Simulation summary

crystal & symmetry & case & theory & remark & result \\
\hline
h-BN & - & pair made of Be replacing B and C replacing B, at the measured lattice, charge -1, spin 1/2, about Cs symmetry, nucleus: B with 3 N at 1.44 to 1.45 Å, 2.47 Å from the atom with the most spin & HSE06 hybrid DFT & in a test radical the isotropic part was over 25% off the all-electron value & ¹¹B Fermi contact term A$_{iso}$ 2.96 MHz; ¹¹B anisotropic hyperfine constant b (A∥ = a + 2b) 2.34 MHz \\
C & Fd-3m & B on C's site next to N on C's site, charge -1, spin 1/2, about Cs symmetry, nucleus: B with 1 N at 1.52 Å and 3 C at 1.57 to 1.59 Å, part of the defect, 2.73 Å from the atom with the most spin & DD-PBE0 on HSE06 geometries & - & ¹¹B Fermi contact term A$_{iso}$ -2.35 MHz; ¹¹B anisotropic hyperfine constant b (A∥ = a + 2b) 1.39 MHz; ¹¹B nuclear quadrupole coupling eQV_zz/h 1.08 MHz; net spin within the atom's Voronoi cell 0.000 electrons \\